{"formula": "ferroelectric orthorhombic (Pca2_1) ZrO2(001) sandwiched between WSi2(110) electrodes under short-circuit conditions", "case": "8 cation planes thick, tetragonal WSi2 strained to fit the film, abrupt single-domain model, polarization counted from cubic fluorite", "xc": "TASK on r2SCAN+rVV10 geometries", "remark": "the same calculation in HSE06 missed its lab check; the electrode is strained by up to 7.2%", "hole barrier (interface that the polarization points toward) [eV]": 2.48}